{"compound": "Pd2CuMn", "space_group": "Pmmm, no. 47", "method": "PET-OMat-S (machine-learned potential)", "remark": "not the ground state", "VRH shear modulus G [GPa]": 48.63, "isotropic Young's modulus in the Voigt–Reuss–Hill (VRH) scheme [GPa]": 130.7, "Poisson's ratio νH in the Hill approximation": 0.343, "longitudinal sound velocity vl (polycrystalline) [km/s]": 4.601, "isotropic aggregate VS [km/s]": 2.248, "θD^el [K]": 309.8}
{"compound": "SnPbGe2", "space_group": "R3m", "method": "PET-OMat-S (machine-learned potential)", "VRH shear modulus G [GPa]": 22.46, "isotropic Young's modulus in the Voigt–Reuss–Hill (VRH) scheme [GPa]": 56.79, "elastic stiffness constant C11 [GPa]": 74.87, "elastic stiffness constant C12 [GPa]": 25.53, "elastic stiffness constant C13 [GPa]": 20.35, "elastic stiffness constant C33 [GPa]": 79.37}
{"compound": "MnFeNi6", "space_group": "P4/mmm", "method": "MACE-MPA-0 (machine-learned potential)", "VRH shear modulus G [GPa]": 101.4, "isotropic Young's modulus in the Voigt–Reuss–Hill (VRH) scheme [GPa]": 260.5, "elastic stiffness constant C11 [GPa]": 366.1, "elastic stiffness constant C12 [GPa]": 95.30, "elastic stiffness constant C13 [GPa]": 152.8, "elastic stiffness constant C33 [GPa]": 284.7}
{"compound": "ZnAgPt2", "space_group": "P4/mmm, no. 123", "method": "PET-OMAD-S (machine-learned potential)", "VRH shear modulus G [GPa]": 50.98, "isotropic Young's modulus in the Voigt–Reuss–Hill (VRH) scheme [GPa]": 139.6, "elastic stiffness constant C11 [GPa]": 272.9, "elastic stiffness constant C12 [GPa]": 106.1, "elastic stiffness constant C13 [GPa]": 160.8, "elastic stiffness constant C33 [GPa]": 202.7}